Calculated properties

At the ωB97M-V/SMD//B3LYP-D4 level, the first transition state in the aqueous cleavage of the In-Sb bond of In(OH)2(H2O)-SbH2 (a cluster model of InSb) by water (3 further explicit waters, in pure water, hydrolysis; at this point: 2 In-O bonds form and In-Sb breaks) shows a Wiberg bond index of the In–Sb bond to the leaving group of 0.21, an IAO charge on the central In atom of 1.50 e and a partial charge on the leaving antimony from intrinsic atomic orbital analysis of -0.43 e.